Ca2Ga4Pd3Rh (P-4m2) by r2SCAN meta-GGA => volume-normalized absorption cross section of a small nanosphere in water (400–700 nm) 28 μm²/μm³, volume-normalized absorption cross section of a small nanosphere in water (700–1350 nm) 4.1 μm²/μm³
MnRuSc (Imma), 99Ru Mössbauer spectrum by r2SCAN meta-GGA => Ru Mössbauer isomer shift with respect to ruthenium metal 0.14 mm/s, Ru Mössbauer quadrupole coupling constant e²qQ -0.31 mm/s, principal component of the electric field gradient at the ruthenium site -4.05 ×10²¹ V/m², asymmetry parameter of the electric field gradient at Ru 0.43
Ag9NO11Si2 (P1) by r2SCAN meta-GGA => electron density-of-states effective mass 0.59 m₀, Nc at 300 K 1.1e+19 cm^-3, energy separation to the next conduction band 1.69 eV, hole effective mass 6.4 m₀, effective hole mass for density of states calculations 9.3 m₀, effective valence band density of states (300 K) 7.1e+20 cm^-3
FLaS (P4/nmm) by r2SCAN meta-GGA => non-SOC r2SCAN band gap 1.87 eV [experimental value: optical gap = 3.0 eV (tetragonal, PbFCl type, diffuse reflectance)]
Ca4PtZn (C2/c) by r2SCAN meta-GGA => plasma frequency 2.86 eV, root mean square (RMS) electron velocity on the Fermi surface 3.79 ×10⁵ m/s, ρ0 × λ 24.9 ×10⁻¹⁶ Ω m², plasma frequency along the direction where it is lowest 2.51 eV, largest intraband plasma frequency 3.19 eV, ρ0λ along the best axis 20.8 ×10⁻¹⁶ Ω m²
Y6CoPt2 (P21/c) by r2SCAN meta-GGA => plasma frequency 1.86 eV, root mean square (RMS) electron velocity on the Fermi surface 2.08 ×10⁵ m/s, ρ0 × λ 32.0 ×10⁻¹⁶ Ω m², plasma frequency along the direction where it is lowest 1.80 eV, largest intraband plasma frequency 1.92 eV, ρ0λ along the best axis 29.5 ×10⁻¹⁶ Ω m²
Ba2P7Pd12 (P-3) by r2SCAN meta-GGA => plasma frequency 2.51 eV, root mean square (RMS) electron velocity on the Fermi surface 2.56 ×10⁵ m/s, ρ0 × λ 22.1 ×10⁻¹⁶ Ω m², plasma frequency along the direction where it is lowest 2.06 eV, largest intraband plasma frequency 3.23 eV, ρ0λ along the best axis 14.7 ×10⁻¹⁶ Ω m²
Ag3Sc2Zn4 (P-3m1) by r2SCAN meta-GGA => density of states at the Fermi level 0.34 per eV per atom
Ag6F8Hg (R-3) by r2SCAN meta-GGA => electron effective mass in the ab plane 0.40 m₀, me* along c 0.55 m₀
F5Fr2Mo (P4/mmm) by HSE06 hybrid DFT => theoretical smallest direct gap 3.66 eV
CrO6SnTa (P-31c) by r2SCAN+U => electron occupation of the 5d subshell per tantalum atom 2.3, occupied Ta 5d band centre relative to the VBM -4.37 eV, electron occupation of the 2p subshell per oxygen atom 5.0, occupied O 2p band centre relative to the VBM -3.01 eV
NaP2S6Sb (P2_1) by r2SCAN meta-GGA => E_f -0.5 eV atom⁻¹
As2BaNb2O11 (R-3m) by r2SCAN meta-GGA => electron density-of-states effective mass 1.7 m₀, Nc at 300 K 5.5e+19 cm^-3, energy separation to the next conduction band 0.24 eV, hole effective mass 4.5 m₀, effective hole mass for density of states calculations 11 m₀, effective valence band density of states (300 K) 9.7e+20 cm^-3
PtRh (I4_1/amd) by r2SCAN meta-GGA => volume-normalized absorption cross section of a small nanosphere in water (400–700 nm) 7.5 μm²/μm³, volume-normalized absorption cross section of a small nanosphere in water (700–1350 nm) 1.5 μm²/μm³
CsNaHgTe2 (I-4m2) by r2SCAN+rVV10 => electron occupation of the 5p subshell per cesium atom 6.0, occupied Cs 5p band centre relative to the VBM -8.51 eV, electron occupation of the 5d subshell per mercury atom 10, occupied Hg 5d band centre relative to the VBM -6.61 eV, electron occupation of the 5s subshell per tellurium atom 1.9, occupied Te 5s band centre relative to the VBM -10.35 eV
MoV5 (C2/m) by r2SCAN meta-GGA => mean Bader effective charge QB of V 0.23 e, mean Bader effective charge QB of Mo -1.15 e
Ba2Pd3Ga (Cmcm) by r2SCAN meta-GGA => principal component of the electric field gradient at the barium site -5.64 ×10²¹ V/m², asymmetry parameter of the electric field gradient at Ba 0.17, magnitude of the Ba quadrupole coupling constant 32.2 MHz, highest Ba NQR frequency 16.2 MHz, principal component of the electric field gradient at the gallium site 7.22 ×10²¹ V/m², asymmetry parameter of the electric field gradient at Ga 0.31
Ca3PdIn3Si2 (P-62m) by r2SCAN meta-GGA => plasma frequency 3.26 eV, root mean square (RMS) electron velocity on the Fermi surface 5.93 ×10⁵ m/s, ρ0 × λ 29.5 ×10⁻¹⁶ Ω m², plasma frequency along the direction where it is lowest 3.19 eV, largest intraband plasma frequency 3.37 eV, ρ0λ along the best axis 24.7 ×10⁻¹⁶ Ω m²
AsLa5Se4 (I4/mmm) by r2SCAN+rVV10 => volume-normalized absorption cross section of a small nanosphere in water (400–700 nm) 20 μm²/μm³, volume-normalized absorption cross section of a small nanosphere in water (700–1350 nm) 26 μm²/μm³
Na3PuSc2Te6 (C2/m) by r2SCAN+rVV10 => E_f -1.4 eV atom⁻¹
CaS3Sc2 (P-3m1) by r2SCAN meta-GGA => colour parameter L* 73, CIELAB a* 10, CIELAB b* 55, colour coordinate C* (CIELAB) 56
Ga2La2OSc2 (I4/mmm) by r2SCAN meta-GGA => Im ε_inter at ħω = 3 eV 11, Im ε_inter at ħω = 5 eV 8.5
LaNRu2Sb (Cmcm) by r2SCAN meta-GGA => product of resistivity and electron mean free path along the least favourable axis 34.2 ×10⁻¹⁶ Ω m²
HfMgN2 (Pnma) by r2SCAN shifted to the HSE06 gap => index of refraction for a-polarized light (589 nm) 2.43, refractive index at 589 nm for light polarized along b 2.56, refractive index nc at 589 nm 2.42
Ge2Rh3Y (P6_3/mmc) by r2SCAN meta-GGA => λ_dip (reflectance) 450 nm, reflectance at the dip 43 %
Dy3Li4S8Sc (R-3m) by r2SCAN meta-GGA => electron density-of-states effective mass 0.63 m₀, Nc at 300 K 1.3e+19 cm^-3, energy separation to the next conduction band 0.06 eV, hole effective mass 0.95 m₀, effective hole mass for density of states calculations 2.8 m₀, effective valence band density of states (300 K) 1.2e+20 cm^-3
P3Sc3Zr (P2_13) by r2SCAN meta-GGA (remark: metallic, and in good metals electrons carry most of the heat) => Pugh ratio (K/G) 1.90, speed of longitudinal sound waves 6.79 km s⁻¹, sound velocity vT (shear mode) 3.78 km s⁻¹, vm 4.21 km s⁻¹, θ_Debye 480 K, theoretical minimum κL 1.2 W m⁻¹ K⁻¹
C14H16N2S4 (C2/c) by r2SCAN+rVV10 => rigidity modulus 5.6 GPa, Young modulus 14.5 GPa, Poisson coefficient 0.30, D_calc 1.54 g/cm^3, incompressibility K 11.9 GPa, elastic anisotropy index Aᵁ 2.2
Cs2NaYAt6 (Fm-3m) by r2SCAN+rVV10 => mean Bader effective charge QB of Cs 0.85 e, mean Bader effective charge QB of Na 0.85 e, mean Bader effective charge QB of Y 1.90 e, mean Bader effective charge QB of At -0.74 e
NbP (I41md) by r2SCAN meta-GGA => Im ε_inter at ħω = 0.5 eV 38, Im ε_inter at ħω = 0.75 eV 31, Im ε_inter at ħω = 1 eV 32, Im ε_inter at ħω = 1.25 eV 21, Im ε_inter at ħω = 1.5 eV 20, Im ε_inter at ħω = 2 eV 22
CoPdTa (Cmcm) by r2SCAN meta-GGA => volume-normalized absorption cross section of a small nanosphere in water (400–700 nm) 9.0 μm²/μm³, volume-normalized absorption cross section of a small nanosphere in water (700–1350 nm) 3.3 μm²/μm³
CsOZn (Immm) by r2SCAN+rVV10 shifted to the HSE06 gap => theoretical blueshift of the absorption onset from the bandgap 0.01 eV, optical absorption edge at 10 μm⁻¹ (direct transitions only) 3.73 eV, α at 589 nm (direct transitions only) 4.7 per μm, η_max of an ideal 0.5 μm thick solar cell (direct transitions only) 25.1 %